[GGA-PBEsol] otherwise hydrogen-terminated Si(110) surface, band of the Si-H stretch of SiH bonded to three Si (2 modes per cell) at the reacting site after the step Cl* + H* → HCl(g) (at two bonded surface atoms (Si-Cl and Si-H)), slab model with a cell area of 1.3 nm² (remark: the product may have lower forms): intensity-weighted ⟨ν̃_harm⟩ = 2081 cm-1
[PBEsol at r2SCAN's lattice] α-quartz SiO2, O vacancy next to a P dopant on a Si site (VO–PSi), charge -1, C1 symmetry, local vibrational mode: the highest of 2, mostly of atoms other than the defect's P, in a phonon gap (remark: its lab check passed, but had no case like this): wave number within the harmonic approximation = 943 cm-1
[HSE06 at r2SCAN's lattice] beta-Si3N4, C interstitial defect (C_i), charge +1, C1 symmetry, local vibrational mode: the 2nd highest of 2, mostly of atoms other than the defect's C, in a phonon gap (remark: its lab check passed, but had no case like this; may lie within the host's longitudinal optical band): wave number within the harmonic approximation = 773 cm-1